Calculated properties

Ti<sub>4</sub>Ru<sub>3</sub>Cu [Pmmm]
functional: DFT-r2SCAN
DOS near E<sub>F</sub> (about ±0.2 eV): 0.604 states/eV per atom

Ni<sub>2</sub>PtMn [P4/mmm]
functional: DFT-r2SCAN
DOS near E<sub>F</sub> (about ±0.2 eV): 0.507 states/eV per atom
avg. Fermi velocity v<sub>F</sub>: 4.697 10⁵ m/s
spin polarization near E<sub>F</sub>: -16.28 %
largest local spin magnetic moment μ<sub>spin</sub>: 3.805 Bohr magnetons

CaAuGaAl<sub>2</sub> [I4mm]
functional: DFT (LDA)
DOS near E<sub>F</sub> (about ±0.2 eV): 0.328 states/eV per atom

MoRh2Al [P4/mmm]
functional: DFT (LDA)
DOS near E<sub>F</sub> (about ±0.2 eV): 0.371 states/eV per atom
avg. Fermi velocity v<sub>F</sub>: 5.319 10⁵ m/s

Hf<sub>2</sub>NbAl [P4/mmm]
functional: DFT-HSE06
DOS near E<sub>F</sub> (about ±0.2 eV): 0.885 states/eV per atom
avg. Fermi velocity v<sub>F</sub>: 3.101 10⁵ m/s

Rh<sub>3</sub>Ir [Pm-3m], [001] axis strained uniaxially by -3%
functional: GAM
DOS near E<sub>F</sub> (about ±0.2 eV): 1.457 states/eV per atom
avg. Fermi velocity v<sub>F</sub>: 4.430 10⁵ m/s
energy relative to the unstrained structure: 12.86 meV/atom
axial stress under uniaxial loading (tensile positive): -9.050 GPa

Hf3VC4 [I4/mmm]
functional: DFT-HSE06
DOS near E<sub>F</sub> (about ±0.2 eV): 0.239 states/eV per atom

Ta<sub>5</sub>Mo [P4/mmm]
functional: DFT-HSE06
DOS near E<sub>F</sub> (about ±0.2 eV): 0.924 states/eV per atom